Relaxed structures from a DFT study of Nb on Y's site in YAl3N4 (Cm)

They can include metastable forms and reference structures, such as a clean host or a free molecule. Learned potentials proposed many of the starting structures, and made any amorphous part.

A periodic cell (Al27N36NbY8, charge -3, net moment 1 μB), relaxed in HSE06:
72
Lattice="0 -9.8123 0 9.1326 0 5.0285 -8.6343 -4.9061 5.0669" pbc="T T T"
N 0.142 -4.911 1.264
N 0.065 -8.383 1.416
N 0.05 -1.43 1.394
Al 1.802 -8.322 2.091
Al 1.825 -4.905 2.078
Al 1.788 -1.477 2.089
Al -1.359 -4.909 2.375
Al -1.387 -11.397 2.488
N 2.889 -9.81 2.547
Al -1.383 -8.229 2.493
Al 4.734 -9.818 2.661
N -1.283 -6.513 3.409
N 4.777 -4.91 3.43
N -1.284 -3.299 3.404
N 4.932 -8.116 3.522
N 4.925 -1.708 3.524
N -1.344 -9.814 3.554
N -4.718 -9.804 3.911
N -4.641 -6.514 3.867
N -4.635 -3.284 3.86
N 1.121 -11.477 4.007
N 1.127 -8.138 4.013
N 1.259 -4.903 3.952
Al -5.747 -4.895 4.32
Al -5.57 -11.514 4.398
Al -5.569 -8.104 4.399
Al 0.307 -9.808 4.508
Al 6.496 -8.178 4.526
Al 0.324 -6.529 4.458
Al 6.419 -4.908 4.461
Al 0.323 -3.278 4.455
Al 6.488 -1.64 4.53
Y 3.173 -8.222 4.824
Y 3.166 -1.581 4.826
Nb -8.274 -4.883 4.933
Y -2.755 -6.517 5.048
Y 3.225 -4.905 5.006
Y -2.754 -3.303 5.047
Y -8.487 -11.624 5.092
Y -2.853 -9.815 5.089
Y -8.494 -8.015 5.1
N 3.334 -9.808 6.255
N 3.333 -6.607 6.27
N 3.328 -3.203 6.266
N -2.569 -11.468 6.38
N -2.572 -8.163 6.384
N 0.029 -6.565 6.445
N -2.559 -4.911 6.435
N 5.995 -4.905 6.429
N 0.028 -3.25 6.444
N 0.068 -9.812 6.515
N 6.036 -8.191 6.513
N 6.028 -1.615 6.512
N -5.827 -11.472 6.564
N -5.836 -8.143 6.558
Al 5.037 -6.568 7.05
Al 5.034 -3.238 7.046
Al -0.86 -11.442 7.14
Al 5.012 -9.808 7.067
Al -0.861 -8.184 7.141
Al -0.805 -4.907 7.173
Al 1.802 -6.606 7.35
Al 1.869 -9.809 7.414
Al 1.8 -3.206 7.354
Al -3.992 -11.47 7.55
Al -3.999 -8.162 7.549
N 1.793 -4.909 8.143
N 1.987 -11.419 8.372
N 1.98 -8.195 8.378
N -1.299 -11.429 9.034
N -1.299 -8.197 9.038
N -1.229 -4.916 9.058

A periodic cell (Al27N36NbY8), relaxed in HSE06:
72
Lattice="0 -9.8123 0 9.1326 0 5.0285 -8.6343 -4.9061 5.0669" pbc="T T T"
Y 0.014 -6.682 0.025
Y 0.014 -3.13 0.026
N 0.142 -8.439 1.323
N 0.133 -4.907 1.269
N 0.145 -1.376 1.323
Al 1.828 -8.255 2.092
Al 1.816 -4.906 2.061
Al 1.83 -1.555 2.093
Al -1.32 -4.908 2.404
Al -1.315 -11.38 2.451
Al -1.316 -8.248 2.451
N -1.19 -6.567 3.388
N 4.688 -4.908 3.439
N -1.19 -3.248 3.388
N -1.249 -9.814 3.521
N 4.751 -8.192 3.463
N 4.75 -1.623 3.464
N 1.283 -4.905 3.942
N 1.304 -11.434 3.972
N -4.642 -9.81 3.984
N 1.305 -8.187 3.973
N -4.646 -6.528 3.997
N -4.646 -3.281 3.997
Al 0.411 -6.551 4.438
Al 0.411 -3.259 4.437
Al -5.539 -11.445 4.499
Al 0.391 -9.811 4.503
Al -5.54 -8.178 4.499
Al 6.351 -8.129 4.488
Al 6.326 -4.905 4.466
Al 6.352 -1.679 4.488
Al -5.514 -4.905 4.566
Y -2.68 -6.548 5.027
Y -2.68 -3.265 5.026
Y -2.74 -9.814 5.104
Y 3.232 -8.171 5.06
Y 3.194 -4.908 5.057
Y 3.231 -1.644 5.06
N -2.583 -11.476 6.409
N 3.34 -9.814 6.387
N -2.584 -8.151 6.409
N 3.315 -6.53 6.428
N -2.548 -4.906 6.383
N 3.315 -3.285 6.428
N -5.857 -11.475 6.535
N 0.085 -9.811 6.529
N 6.016 -8.179 6.507
N -5.857 -8.148 6.536
N 0.093 -6.544 6.494
N 5.999 -4.905 6.512
N 0.097 -3.267 6.495
N 6.017 -1.632 6.505
N -5.748 -4.905 6.568
Al 5.046 -9.812 7.14
Al 5.041 -6.531 7.146
Al -0.835 -4.904 7.063
Al 5.041 -3.28 7.146
Al -0.876 -11.441 7.162
Al -0.877 -8.183 7.163
Al 1.827 -13.036 7.533
Al -4.061 -11.467 7.526
Al 1.861 -9.815 7.519
Al -4.061 -8.162 7.526
Al 1.826 -6.595 7.532
Al -4.012 -4.908 7.524
N 1.993 -11.424 8.499
N 1.991 -8.207 8.499
N 1.916 -4.91 8.584
N -1.424 -11.42 9.027
N -1.424 -8.201 9.027
N -1.342 -4.903 9.017
Nb 0.424 -4.907 9.834

A periodic cell (Al27N36NbY8, charge +2), relaxed in DD-RSH-CAM with forces of up to 0.12 eV/Å left:
72
Lattice="0 -9.8123 0 9.1326 0 5.0285 -8.6343 -4.9061 5.0669" pbc="T T T"
N 0.123 -8.373 1.197
N 0.122 -1.438 1.199
N 0.146 -4.906 1.314
Al 1.897 -8.206 2.065
Al 1.85 -4.904 2.076
Al 1.898 -1.602 2.066
Al -1.381 -8.21 2.436
Al -1.344 -4.908 2.416
Al -1.381 -1.606 2.436
N -1.215 -9.813 3.415
N -1.197 -6.57 3.381
N 4.713 -4.907 3.425
N -1.195 -3.245 3.38
N 4.755 -8.19 3.464
N 4.754 -1.625 3.464
N 1.291 -8.181 3.887
N 1.291 -4.903 3.936
N 1.292 -1.625 3.887
N -4.634 -9.809 3.967
N -4.645 -6.519 3.993
N -4.644 -3.287 3.993
Al 0.399 -9.81 4.436
Al 0.413 -6.543 4.413
Al 0.414 -3.264 4.413
Al -5.522 -11.444 4.479
Al -5.523 -8.175 4.479
Al 6.332 -8.121 4.507
Al 6.323 -4.904 4.452
Al 6.332 -1.687 4.507
Al -5.507 -4.903 4.552
Y 3.209 -8.161 5.039
Y -2.679 -6.528 5.045
Y 3.212 -4.907 5.04
Y -2.679 -3.285 5.044
Y 3.21 -1.652 5.039
Y -8.617 -11.453 5.058
Y -2.703 -9.814 5.051
Y -8.616 -8.168 5.058
N -2.569 -11.464 6.379
N 3.336 -9.812 6.359
N -2.569 -8.163 6.379
N 3.318 -6.524 6.417
N -2.51 -4.906 6.437
N 3.318 -3.29 6.417
N -5.847 -11.466 6.522
N 0.099 -9.811 6.486
N -5.847 -8.154 6.521
N 6.01 -8.168 6.501
N 0.12 -6.544 6.509
N -5.776 -4.904 6.549
N 6.005 -4.904 6.499
N 0.12 -3.265 6.509
N 6.009 -1.641 6.499
Al -0.866 -11.44 7.128
Al 5.029 -9.811 7.124
Al -0.865 -8.181 7.129
Al 5.035 -6.52 7.144
Al -0.79 -4.904 7.101
Al 5.035 -3.289 7.144
Al 1.845 -13.04 7.502
Al -4.025 -11.457 7.515
Al 1.868 -9.814 7.482
Al -4.025 -8.17 7.514
Al 1.845 -6.587 7.503
Al -3.998 -4.908 7.535
N 1.987 -11.434 8.491
N 1.986 -8.193 8.491
N 1.861 -4.907 8.672
N -1.401 -11.435 9.013
N -1.4 -8.183 9.013
N -1.232 -14.714 9.136
Nb 0.483 -4.906 10.073

A periodic cell (Al27N36NbY8, charge +1, net moment 1 μB), relaxed in DD-RSH-CAM with forces of up to 0.16 eV/Å left:
72
Lattice="0 -9.8123 0 9.1326 0 5.0285 -8.6343 -4.9061 5.0669" pbc="T T T"
Y 0.006 -6.58 0.004
N 0.164 -8.347 1.267
N 0.144 -4.912 1.308
N 0.089 -1.474 1.271
Al 1.88 -8.21 2.073
Al 1.846 -4.909 2.074
Al 1.855 -1.605 2.068
Al -1.35 -8.212 2.438
Al -1.337 -4.909 2.423
Al -1.378 -1.611 2.445
N -1.225 -9.81 3.445
N 4.747 -8.202 3.448
N -1.196 -6.564 3.393
N 4.714 -4.915 3.425
N -1.207 -3.26 3.403
N 4.748 -1.637 3.452
N 1.298 -8.182 3.923
N 1.289 -4.905 3.937
N 1.286 -1.629 3.912
N -4.642 -9.809 3.964
N -4.646 -6.523 3.978
N -4.651 -3.282 3.981
Al 0.41 -6.546 4.432
Al 6.329 -4.911 4.449
Al 0.403 -3.268 4.432
Al -5.532 -11.446 4.478
Al 0.394 -9.809 4.454
Al -5.528 -8.172 4.471
Al 6.352 -8.172 4.475
Al -5.534 -4.904 4.521
Al 6.352 -1.664 4.476
Y 3.223 -8.162 5.04
Y -2.687 -6.54 5.036
Y 3.211 -4.9 5.035
Y -2.696 -3.291 5.047
Y 3.215 -1.642 5.034
Y -2.718 -9.816 5.059
Y -8.612 -8.151 5.071
N -2.57 -11.467 6.383
N 3.336 -9.81 6.365
N -2.572 -8.168 6.384
N 3.328 -6.52 6.402
N -2.529 -4.919 6.415
N 3.322 -3.276 6.4
N -5.835 -11.464 6.527
N 0.096 -9.815 6.497
N -5.853 -8.16 6.515
N 6.019 -8.178 6.492
N 0.112 -6.547 6.503
N -5.79 -4.915 6.538
N 6.01 -4.906 6.498
N 0.107 -3.268 6.501
N 6.004 -1.639 6.504
Al -0.866 -11.45 7.13
Al 5.035 -9.814 7.121
Al -0.865 -8.186 7.132
Al 5.043 -6.523 7.13
Al -0.816 -4.917 7.122
Al 5.035 -3.278 7.134
Al -4.028 -11.465 7.514
Al 1.866 -9.812 7.488
Al -4.031 -8.174 7.514
Al 1.851 -6.564 7.498
Al -4.015 -4.921 7.517
Al 1.846 -3.241 7.498
N 1.978 -11.435 8.493
N 1.985 -8.182 8.483
N 1.878 -4.887 8.584
N -1.407 -11.451 9.009
N -1.398 -8.192 9.014
N -1.275 -4.93 9.075
Nb 0.516 -4.914 10.081

A periodic cell (Al27N36NbY8, net moment 2 μB), relaxed in DD-RSH-CAM:
72
Lattice="0 -9.8123 0 9.1326 0 5.0285 -8.6343 -4.9061 5.0669" pbc="T T T"
Y 0.013 -6.647 0.032
Y 0.013 -3.165 0.032
N 0.136 -8.375 1.345
N 0.134 -4.906 1.288
N 0.135 -1.439 1.347
Al 1.836 -8.234 2.094
Al 1.824 -4.905 2.071
Al 1.835 -1.576 2.095
Al -1.324 -4.908 2.427
Al -1.334 -11.398 2.461
Al -1.334 -8.23 2.461
N -1.198 -6.559 3.409
N 4.707 -4.909 3.435
N -1.199 -3.257 3.41
N -1.245 -9.814 3.511
N 4.742 -8.192 3.455
N 4.742 -1.625 3.455
N 1.282 -4.904 3.945
N 1.298 -11.436 3.971
N -4.651 -9.81 3.982
N 1.299 -8.185 3.971
N -4.652 -6.527 3.986
N -4.652 -3.28 3.986
Al 0.405 -6.549 4.449
Al 0.404 -3.261 4.45
Al -5.543 -11.449 4.488
Al 0.389 -9.811 4.496
Al -5.543 -8.172 4.488
Al 6.359 -8.165 4.467
Al -5.544 -4.905 4.53
Al 6.333 -4.905 4.459
Al 6.359 -1.646 4.467
Y -2.694 -6.542 5.035
Y 3.204 -4.907 5.043
Y -2.695 -3.274 5.035
Y -2.74 -9.813 5.095
Y 3.23 -8.173 5.054
Y 3.229 -1.64 5.054
N -2.577 -11.472 6.404
N 3.337 -9.813 6.39
N -2.578 -8.156 6.405
N 3.328 -6.53 6.406
N -2.551 -4.908 6.388
N 3.329 -3.283 6.405
N -5.851 -11.467 6.536
N 0.087 -9.812 6.53
N -5.852 -8.156 6.537
N 6.014 -8.181 6.511
N 0.098 -6.546 6.502
N 6.009 -4.905 6.512
N 0.099 -3.266 6.502
N 6.014 -1.63 6.511
N -5.775 -4.905 6.557
Al 5.04 -9.812 7.139
Al 5.042 -6.532 7.138
Al -0.842 -4.905 7.102
Al 5.042 -3.278 7.138
Al -0.872 -11.446 7.153
Al -0.872 -8.179 7.154
Al -4.046 -11.466 7.525
Al 1.862 -9.815 7.515
Al -4.047 -8.163 7.526
Al 1.847 -6.57 7.513
Al -4.019 -4.909 7.518
Al 1.847 -3.246 7.512
N 1.982 -11.44 8.497
N 1.982 -8.19 8.497
N 1.907 -4.908 8.54
N -1.412 -11.436 9.025
N -1.413 -8.185 9.025
N -1.342 -4.905 9.011
Nb 0.469 -4.907 9.961

A periodic cell (Al27N36NbY8, charge -1, net moment 1 μB), relaxed in DD-RSH-CAM:
72
Lattice="0 -9.8123 0 9.1326 0 5.0285 -8.6343 -4.9061 5.0669" pbc="T T T"
Y 0.007 -6.713 0.022
Y 0.007 -3.097 0.027
N 0.127 -4.905 1.26
N 0.159 -8.402 1.387
N 0.158 -1.415 1.391
Al 1.835 -8.251 2.106
Al 1.805 -4.906 2.054
Al 1.834 -1.558 2.107
Al -1.307 -4.908 2.412
Al -1.309 -11.388 2.467
Al -1.308 -8.241 2.465
N -1.191 -6.559 3.406
N 4.691 -4.909 3.441
N -1.196 -3.258 3.408
N -1.244 -9.814 3.538
N 4.752 -8.189 3.45
N 4.749 -1.63 3.453
N 1.28 -4.905 3.938
N 1.316 -11.437 3.999
N -4.645 -9.809 3.984
N 1.319 -8.185 3.999
N -4.657 -6.527 3.989
N -4.659 -3.282 3.99
Al 6.391 -8.155 4.44
Al 0.408 -6.553 4.45
Al 0.406 -3.258 4.448
Al 6.387 -1.655 4.445
Al -5.547 -11.446 4.493
Al 0.399 -9.811 4.511
Al -5.547 -8.175 4.493
Al -5.564 -4.906 4.542
Al 6.33 -4.904 4.458
Y -2.695 -6.552 5.022
Y -2.696 -3.264 5.023
Y -2.744 -9.813 5.103
Y 3.253 -8.172 5.061
Y 3.19 -4.909 5.053
Y 3.249 -1.638 5.065
N -2.581 -11.473 6.407
N 3.347 -9.811 6.396
N -2.582 -8.155 6.408
N 3.322 -6.531 6.416
N -2.559 -4.909 6.356
N 3.318 -3.283 6.417
N -5.846 -11.467 6.536
N 0.088 -9.811 6.534
N -5.847 -8.155 6.537
N 6.022 -8.182 6.513
N 0.088 -6.545 6.482
N 6.002 -4.904 6.52
N 0.091 -3.265 6.48
N 6.02 -1.63 6.515
N -5.748 -4.905 6.572
Al 5.052 -9.811 7.141
Al 5.039 -6.532 7.141
Al -0.849 -4.904 7.07
Al 5.035 -3.279 7.141
Al -0.874 -11.444 7.158
Al -0.875 -8.181 7.158
Al 1.826 -13.057 7.542
Al -4.053 -11.465 7.527
Al 1.865 -9.814 7.524
Al -4.054 -8.164 7.527
Al 1.83 -6.574 7.537
Al -4.003 -4.91 7.518
N 1.992 -11.426 8.497
N 1.99 -8.202 8.497
N 1.899 -4.911 8.533
N -1.389 -4.908 8.942
N -1.427 -11.409 9.013
N -1.426 -8.209 9.014
Nb 0.39 -4.906 9.884

A periodic cell (Al27N36NbY8, charge -2, net moment 2 μB), relaxed in DD-RSH-CAM with forces of up to 0.11 eV/Å left:
72
Lattice="0 -9.8123 0 9.1326 0 5.0285 -8.6343 -4.9061 5.0669" pbc="T T T"
N 0.133 -4.908 1.281
N 0.108 -8.388 1.37
N 0.102 -1.423 1.363
Al 1.82 -4.905 2.082
Al 1.8 -8.312 2.163
Al 1.798 -1.492 2.158
Al -1.365 -4.908 2.392
Al -1.35 -11.394 2.476
N 2.879 -9.81 2.55
Al -1.348 -8.232 2.476
Al 4.719 -9.814 2.652
N -1.274 -6.526 3.405
N 4.761 -4.908 3.425
N -1.276 -3.288 3.405
N -1.301 -9.813 3.53
N 4.921 -8.117 3.519
N 4.919 -1.699 3.519
N -4.696 -9.807 3.917
N -4.661 -6.529 3.864
N -4.664 -3.277 3.861
N 1.134 -11.485 4.018
N 1.138 -8.131 4.022
N 1.258 -4.903 3.952
Al -5.724 -4.906 4.247
Al -5.559 -11.484 4.402
Al -5.559 -8.134 4.404
Al 0.324 -9.809 4.516
Al 6.476 -8.164 4.515
Al 0.326 -6.526 4.462
Al 6.395 -4.905 4.454
Al 0.325 -3.281 4.461
Al 6.475 -1.646 4.516
Y 3.181 -1.579 4.849
Y 3.183 -8.229 4.851
Nb -8.357 -4.901 4.918
Y -2.767 -6.518 5.041
Y 3.219 -4.906 5.006
Y -2.771 -3.298 5.041
Y -8.527 -11.581 5.095
Y -2.814 -9.812 5.072
Y -8.527 -8.047 5.099
N 3.341 -9.812 6.285
N 3.332 -6.605 6.278
N 3.328 -3.206 6.272
N -2.576 -11.465 6.372
N -2.576 -8.162 6.374
N -2.571 -4.908 6.425
N 5.989 -4.905 6.439
N 0.071 -9.811 6.521
N 6.054 -8.192 6.505
N 0.027 -6.563 6.451
N 0.028 -3.247 6.451
N 6.052 -1.618 6.507
N -5.842 -11.486 6.555
N -5.845 -8.134 6.553
Al 5.037 -6.575 7.047
Al 5.033 -3.234 7.045
Al -0.871 -11.44 7.133
Al 5.031 -9.81 7.068
Al -0.871 -8.182 7.135
Al -0.82 -4.904 7.147
Al 1.801 -6.605 7.345
Al 1.801 -3.208 7.345
Al 1.873 -9.812 7.434
Al -3.991 -11.467 7.545
Al -3.993 -8.161 7.545
N 1.804 -4.907 8.153
N 1.98 -11.435 8.405
N 1.978 -8.188 8.407
N -1.317 -11.42 9.029
N -1.316 -8.2 9.031
N -1.215 -4.906 9.047

A periodic cell (Al27N36NbY8, charge -4), relaxed in DD-RSH-CAM with forces of up to 0.12 eV/Å left:
72
Lattice="0 -9.8123 0 9.1326 0 5.0285 -8.6343 -4.9061 5.0669" pbc="T T T"
N 0.16 -8.365 1.19
N 0.152 -4.895 1.172
N 0.159 -1.421 1.184
Al 1.825 -8.259 1.995
Al 1.808 -4.896 1.991
Al 1.824 -1.529 1.993
Al -1.312 -8.228 2.307
Al -1.344 -4.894 2.259
Al -1.313 -1.563 2.302
Al 4.531 -6.535 2.499
Al 4.529 -3.268 2.495
Al 4.662 -9.807 2.571
N -1.238 -6.543 3.188
N -1.239 -3.245 3.185
N -1.22 -9.802 3.406
N 4.663 -8.137 3.543
N 4.59 -4.899 3.518
N 4.665 -1.667 3.541
N 1.306 -8.195 3.85
N 1.271 -4.896 3.835
N 1.305 -1.595 3.848
N 7.133 -6.498 3.942
N 7.139 -3.295 3.939
N -4.547 -9.799 3.983
N -4.454 -13.04 4.077
N -4.456 -6.554 4.078
Al 0.344 -6.57 4.223
Al 0.343 -3.223 4.219
N 7.022 -9.802 4.311
Al 0.401 -9.801 4.38
Al 6.277 -8.119 4.546
Al 6.258 -4.896 4.458
Al 6.28 -1.673 4.541
Al -5.41 -11.433 4.558
Al -5.409 -8.165 4.553
Al -5.261 -4.894 4.744
Y 3.133 -11.496 5.116
Y -2.661 -9.812 5.061
Y 3.132 -8.102 5.12
Y -2.445 -6.533 5.128
Y -2.447 -3.278 5.13
Y 3.084 -4.891 5.152
N -0.235 -6.667 5.992
N -0.239 -3.145 5.986
N -2.662 -11.415 6.438
N 3.354 -9.8 6.36
N -2.663 -8.21 6.436
N -5.82 -11.454 6.531
N 0.113 -9.808 6.533
N -5.823 -8.148 6.528
N 5.959 -8.143 6.536
N 3.296 -6.49 6.533
N -2.512 -4.907 6.528
N 5.957 -4.892 6.477
N 3.295 -3.288 6.533
N 5.959 -1.643 6.531
N -5.665 -4.895 6.66
Al -0.549 -4.902 6.932
Al -0.897 -11.491 7.095
Al 5.058 -9.799 7.125
Al -0.899 -8.133 7.093
Al 5.06 -6.515 7.22
Al 5.06 -3.269 7.22
Al 1.957 -9.803 7.577
Al 1.952 -13.166 7.892
Al 1.946 -6.428 7.89
N 2.161 -11.372 8.561
N 2.16 -8.227 8.553
N 2.341 -4.889 8.895
Nb 0.32 -4.886 9.537
Y 0.499 -11.578 9.98
Y 0.506 -8.024 9.979

A periodic cell (Al27N36NbY8, charge -3, net moment 1 μB), relaxed in DD-RSH-CAM with forces of up to 0.16 eV/Å left:
72
Lattice="0 -9.8123 0 9.1326 0 5.0285 -8.6343 -4.9061 5.0669" pbc="T T T"
N 0.141 -4.91 1.267
N 0.074 -8.38 1.411
N 0.06 -1.433 1.395
Al 1.799 -8.322 2.109
Al 1.822 -4.905 2.08
Al 1.786 -1.479 2.108
Al -1.354 -4.909 2.381
Al -1.378 -11.396 2.484
Al -1.373 -8.23 2.487
N 2.881 -9.811 2.562
Al 4.724 -9.817 2.661
N -1.278 -6.515 3.412
N 4.78 -4.91 3.434
N -1.281 -3.298 3.409
N -1.337 -9.813 3.549
N 4.926 -8.117 3.522
N 4.92 -1.706 3.523
N -4.712 -9.804 3.908
N -4.638 -6.521 3.859
N -4.633 -3.277 3.852
N 1.12 -11.478 4.018
N 1.126 -8.138 4.023
N 1.257 -4.903 3.954
Al -5.735 -4.896 4.299
Al -5.569 -11.51 4.39
Al -5.569 -8.107 4.39
Al 0.306 -9.808 4.51
Al 6.49 -8.178 4.518
Al 0.324 -6.53 4.46
Al 6.418 -4.907 4.461
Al 0.322 -3.278 4.457
Al 6.484 -1.639 4.522
Y 3.172 -8.22 4.83
Y 3.166 -1.585 4.831
Nb -8.268 -4.886 4.922
Y -2.757 -6.518 5.047
Y 3.224 -4.906 5.002
Y -2.757 -3.301 5.047
Y -8.493 -11.62 5.092
Y -2.846 -9.814 5.083
Y -8.498 -8.013 5.099
N 3.335 -9.809 6.258
N 3.331 -6.603 6.271
N 3.327 -3.208 6.266
N -2.572 -11.466 6.379
N -2.573 -8.165 6.381
N 0.026 -6.563 6.449
N -2.571 -4.911 6.433
N 5.997 -4.905 6.432
N 0.024 -3.251 6.448
N 0.067 -9.812 6.519
N 6.04 -8.192 6.51
N 6.033 -1.615 6.51
N -5.829 -11.472 6.571
N -5.836 -8.144 6.565
Al 5.037 -6.571 7.045
Al 5.034 -3.235 7.041
Al -0.865 -11.442 7.139
Al 5.014 -9.809 7.064
Al -0.864 -8.183 7.14
Al -0.818 -4.907 7.171
Al 1.872 -9.81 7.416
Al 1.802 -6.604 7.351
Al 1.799 -3.207 7.352
Al -3.986 -11.468 7.553
Al -3.991 -8.164 7.552
N 1.801 -4.907 8.143
N 1.987 -11.422 8.373
N 1.982 -8.196 8.377
N -1.304 -11.429 9.031
N -1.303 -8.196 9.035
N -1.237 -4.915 9.054

A periodic cell (Al27N36NbY8), relaxed in DD-RSH-CAM:
72
Lattice="0 -9.8123 0 9.1326 0 5.0285 -8.6343 -4.9061 5.0669" pbc="T T T"
Y 0.014 -6.682 0.023
Y 0.014 -3.13 0.025
N 0.14 -8.434 1.322
N 0.132 -4.907 1.27
N 0.143 -1.381 1.321
Al 1.824 -8.255 2.092
Al 1.813 -4.905 2.061
Al 1.826 -1.555 2.092
Al -1.317 -4.908 2.408
Al -1.31 -11.38 2.452
Al -1.312 -8.248 2.452
N -1.189 -6.567 3.392
N 4.692 -4.908 3.441
N -1.189 -3.248 3.392
N -1.245 -9.814 3.52
N 4.754 -8.193 3.464
N 4.753 -1.623 3.464
N 1.283 -4.904 3.942
N 1.303 -11.433 3.972
N -4.642 -9.81 3.982
N 1.305 -8.187 3.972
N -4.648 -6.527 3.996
N -4.648 -3.282 3.997
Al 0.41 -6.551 4.434
Al 0.411 -3.258 4.434
Al -5.539 -11.444 4.496
Al 0.391 -9.811 4.501
Al -5.541 -8.178 4.495
Al 6.351 -8.129 4.486
Al 6.326 -4.905 4.464
Al 6.351 -1.68 4.487
Al -5.516 -4.905 4.565
Y -2.682 -6.548 5.028
Y -2.682 -3.266 5.027
Y -2.739 -9.814 5.1
Y 3.232 -8.171 5.058
Y 3.194 -4.908 5.056
Y 3.231 -1.645 5.059
N -2.583 -11.474 6.407
N 3.339 -9.814 6.385
N -2.584 -8.153 6.407
N 3.313 -6.531 6.426
N -2.548 -4.907 6.383
N 3.314 -3.285 6.426
N -5.857 -11.474 6.538
N 0.084 -9.811 6.532
N 6.014 -8.179 6.51
N -5.857 -8.149 6.538
N 0.093 -6.544 6.498
N 5.997 -4.905 6.517
N 0.096 -3.267 6.499
N 6.016 -1.632 6.509
N -5.75 -4.905 6.572
Al 5.042 -9.812 7.138
Al 5.036 -6.53 7.146
Al -0.837 -4.904 7.063
Al 5.036 -3.281 7.146
Al -0.88 -11.441 7.162
Al -0.881 -8.183 7.162
Al 1.831 -13.035 7.533
Al -4.055 -11.466 7.526
Al 1.866 -9.815 7.519
Al -4.055 -8.162 7.527
Al 1.83 -6.596 7.532
Al -4.01 -4.908 7.524
N 1.995 -11.424 8.499
N 1.993 -8.207 8.499
N 1.915 -4.91 8.588
N -1.424 -11.42 9.027
N -1.425 -8.2 9.027
N -1.337 -4.903 9.02
Nb 0.424 -4.906 9.833

A periodic cell (Al27N36NbY8, charge +1, atomic moments summing to 0.8 μB), relaxed in r2SCAN:
72
Lattice="0 -9.8123 0 9.1326 0 5.0285 -8.6343 -4.9061 5.0669" pbc="T T T"
Y -0.001 -3.219 0.01
N 0.063 -8.36 1.283
N 0.146 -4.902 1.306
N 0.201 -1.452 1.288
Al 1.842 -8.212 2.061
Al 1.847 -4.9 2.071
Al 1.905 -1.597 2.087
Al -1.342 -4.907 2.418
Al -1.341 -1.6 2.432
Al -1.396 -8.21 2.455
N -1.225 -9.823 3.45
N -1.21 -6.554 3.395
N 4.714 -4.902 3.417
N -1.184 -3.248 3.38
N 4.753 -1.607 3.442
N 4.744 -8.174 3.451
N 1.274 -8.181 3.906
N 1.284 -4.906 3.934
N 1.306 -1.626 3.932
N -4.648 -9.812 3.965
N -4.657 -6.528 3.979
N -4.647 -3.286 3.976
Al 0.4 -6.543 4.434
Al 0.418 -3.262 4.436
Al -5.528 -11.451 4.475
Al 0.396 -9.815 4.462
Al -5.532 -8.177 4.485
Al 6.344 -8.126 4.48
Al -5.53 -4.905 4.525
Al 6.33 -4.892 4.451
Al 6.364 -1.623 4.474
Y 3.206 -8.177 5.031
Y -2.697 -6.522 5.045
Y 3.211 -4.917 5.032
Y -2.681 -3.27 5.026
Y 3.233 -1.656 5.047
Y -8.61 -11.488 5.073
Y -2.721 -9.812 5.063
N -2.571 -11.463 6.394
N 3.338 -9.817 6.377
N -2.567 -8.157 6.389
N 3.322 -6.541 6.405
N -2.528 -4.889 6.418
N 3.334 -3.302 6.415
N -5.859 -11.467 6.512
N 0.098 -9.808 6.496
N -5.827 -8.159 6.528
N 6 -8.169 6.5
N 0.106 -6.542 6.495
N -5.781 -4.891 6.536
N 6.013 -4.904 6.493
N 0.118 -3.263 6.495
N 6.029 -1.628 6.487
Al -0.86 -11.438 7.135
Al 5.04 -9.809 7.124
Al -0.862 -8.174 7.13
Al 5.037 -6.53 7.134
Al -0.813 -4.887 7.113
Al 5.053 -3.284 7.13
Al -4.047 -11.455 7.509
Al 1.857 -9.822 7.492
Al -4.032 -8.16 7.515
Al 1.837 -6.588 7.494
Al -4.019 -4.888 7.517
Al 1.847 -3.263 7.504
N 1.987 -11.453 8.478
N 1.975 -8.201 8.494
N 1.884 -4.948 8.58
N -1.4 -11.42 9.014
N -1.415 -8.165 9.003
N -1.287 -14.66 9.061
Nb 0.498 -4.913 10.057
